Simulation summary

Task: estimate the DFT (PBEsol) result for tetragonal Ti4NbGe3 (I4/mcm).
Answer: ΔHf -0.70 eV per atom

Q: What does SOGGA give for the (11-20) surface of Hf3TiAs4 (P3m1) (3.7 Å film)?
A: The average DOS within approximately ±0.2 eV of the Fermi level is 0.585 states/eV per atom.

Q: What does DFT (r2SCAN) give for ZrSc2Ir6Co3 (C2/m)?
A: The average DOS within approximately ±0.4 eV of the Fermi level is 0.865 states/eV per atom, the spin polarization near the Fermi level is -12.45 %, the Voigt–Reuss–Hill shear modulus is 87.98 GPa, the aggregate Young's modulus Y (VRH) is 231.4 GPa, the maximum atom-resolved spin moment is 2.066 Bohr magnetons and the Poisson's ratio (Voigt–Reuss–Hill average) is 0.315.

Q: What does DFT (r2SCAN) give for the (001) face of tetragonal TiPd8 (I4/mmm) (film thickness 5.8 Å)?
A: The E_surf is 1.84 J m-2.

Task: estimate the hybrid DFT (HSE06) result for the (110) face of cubic BaSrPdAg (F-43m) (film thickness 10.8 Å) (remark: doubtful).
Answer: average DOS within approximately ±0.2 eV of the Fermi level 0.565 states/eV per atom

Task: estimate the hybrid DFT (HSE06) result for Se on the Br site in hexagonal NaIBr2 (P6_3/mmc) (substituted fraction x = 1/16) (remark: doubtful: it includes the strain energy of another functional's geometry).
Answer: substitutional energy 1.81 eV

Q: What does DFT (r2SCAN) give for the (010) face of monoclinic BiAs3Se6 (P2_1/m) (film thickness 3.8 Å) (remark: doubtful: it includes the strain energy of another functional's geometry)?
A: The E_surf is 0.10 J m-2.

Q: What does DFT-LDA give for N on the O site in orthorhombic H2MnOCl2 (Pnma) (substituted fraction x = 1/8)?
A: The calculated largest energy gap near the Fermi level is 0.800 eV and the calculated occupied-unoccupied gap is 0.800 eV.

Task: estimate the LDA (VWN) result for the (11-20) face of rhombohedral Ag3Cu4 (R-3m) (film thickness 6.8 Å) (remark: doubtful: it includes the strain energy of another functional's geometry).
Answer: E_surf 1.49 J m-2

Task: estimate the hybrid DFT (HSE06) result for the (010) face of monoclinic IrNi5 (Cm) (film thickness 6.4 Å).
Answer: average DOS within approximately ±0.2 eV of the Fermi level 0.178 states/eV per atom, spin polarization near the Fermi level 13.85 % and maximum atom-resolved spin moment 1.143 Bohr magnetons

Task: estimate the hybrid DFT (HSE06) result for the (0001) face of hexagonal CrPd3Cu3 (P6_3/m) (film thickness 8.8 Å) (remark: not the ground state).
Answer: calculated Eg 0.00 eV

Q: What does SOGGA give for Zr substituting for Hf in Hf2Cr3Si (P63/mmc) (1 in 12) (remark: doubtful: it includes the strain energy of another functional's geometry)?
A: The substitutional energy is 0.10 eV.

Q: What does DFT (PBEsol) give for a neutral Y interstitial in cubic MgY3N (Pm-3m) (supercell of 40 atoms)?
A: The average DOS within approximately ±0.4 eV of the Fermi level is 0.783 states/eV per atom.

Q: What does DD-RSH-CAM give for Pb on the Al site in tetragonal Ag2AlBO4 (I-4) (substituted fraction x = 1/4) (remark: doubtful)?
A: The calculated largest energy gap near the Fermi level is 1.597 eV.

Task: estimate the DFT (PBEsol) result for the (110) face of cubic K2LaO6At (Fm-3m) (film thickness 9.2 Å).
Answer: E_surf 0.93 J m-2

Q: What does r²SCAN+SOC give for the (110) face of half-Heusler TiIrAs (film thickness 8.3 Å)?
A: The E_vac − E_VBM is 4.25 eV.

Task: estimate the DFT (PBEsol) result for the (010) face of monoclinic LiAg3Ru2O6 (C2/m) (film thickness 4.4 Å).
Answer: workfunction 5.27 eV

Task: estimate the r²SCAN+SOC result for the (10-11) face of rhombohedral Ag6Cu (R-3) (film thickness 14.2 Å) (remark: doubtful: it includes the strain energy of another functional's geometry).
Answer: E_surf 1.14 J m-2

Q: What does hybrid DFT (HSE06) give for orthorhombic V5Al (Cmmm)?
A: The cell volume per atom is 13.4 Å³ per atom.

Task: estimate the DFT (PBEsol) result for rhombohedral Mo3PtSe4Te4 (R3m).
Answer: cell volume per atom 22.6 Å³ per atom

Task: estimate the DFT (PBEsol) result for the (110) face of tetragonal NbRuCu (I4mm) (film thickness 6.8 Å).
Answer: E_surf 2.21 J m-2

Q: What does DFT (r2SCAN) give for a (101) film of Ir3Si (about 11 Å thick, with Rh for the outermost Ir)?
A: The average DOS within approximately ±0.2 eV of the Fermi level is 0.707 states/eV per atom.

Q: What does hybrid DFT (HSE06) give for the (010) face of monoclinic Sc2AgGa2 (C2/m) (film thickness 4.2 Å)?
A: The calculated Eg is 0.00 eV.

Task: estimate the DFT (r2SCAN) result for monoclinic Sn2BiSbSe5 (Cm).
Answer: cell volume per atom 29.4 Å³ per atom

Task: estimate the DFT (r2SCAN) result for the (100) face of tetragonal In4GaAs4Sb (I-4m2) (film thickness 4.3 Å).
Answer: E_vac − E_VBM 4.94 eV

Q: What does DFT (r2SCAN) give for hexagonal MnFe3 (P6_3/mmc)?
A: The average DOS within approximately ±0.4 eV of the Fermi level is 0.696 states/eV per atom, the spin polarization near the Fermi level is -61.86 % and the maximum atom-resolved spin moment is 3.817 Bohr magnetons.

Task: estimate the rVV10 result for Ga on the Cd site (site 2 of 2) in tetragonal Cd3ZnS4 (P-4m2) (substituted fraction x = 1/12).
Answer: calculated largest energy gap near the Fermi level 0.909 eV and calculated occupied-unoccupied gap 0.000 eV

Q: What does DFT-LDA give for the neutral Ca vacancy in rhombohedral CaCuZnAl (R3m) (supercell of 32 atoms)?
A: The average DOS within approximately ±0.4 eV of the Fermi level is 0.401 states/eV per atom.

Task: estimate the SevenNet-0 (machine-learned potential) result for Pd on the Ir site (next to 6 Gd and 3 In) in trigonal GdIrIn (P31m) (substituted fraction x = 1/9).
Answer: substitutional energy -0.47 eV

Q: What does N12-SX give for Se on the S site (next to 2 Hf and 1 Zr) in a sheet of Hf3ZrS8 (substituted fraction x = 1/24)?
A: The E_vac − E_CBM is 4.85 eV.

Q: What does SOGGA give for monoclinic Hg2SeS (Cm)?
A: The cell volume per atom is 26.9 Å³ per atom.

Task: estimate the DFT (PBEsol) result for orthorhombic Mg5Rh6Bi (Cmmm).
Answer: θD from the mean sound velocity 391.6 K